Simulation summary

compound	space group	system	functional	result	measured
LaAgO3	Pm-3m, No. 221	at a pressure of 5 GPa	GGA-PBEsol	theoretical E_gap 0.00 eV	-
Zr2NS	P4/mmm, No. 123	-	optB86b-vdW	theoretical E_gap 0.00 eV	-
Sn2GeTe3	P-3m1, No. 164	+2.4% shear, axes [1-100] and [0001]	optB88-vdW	elastic strain energy 2.520 meV atom⁻¹; shear component of the stress tensor 1.043 GPa	-
fluorite CaF2	-	under biaxial strain of -2.4% in the (001) plane	GGA-PBEsol	lowest optical phonon frequency at Γ (imaginary shown as negative) 272.0 cm-1; average high-frequency dielectric constant 2.340	unstrained CaF2 (Fm-3m): electronic permittivity = 2.04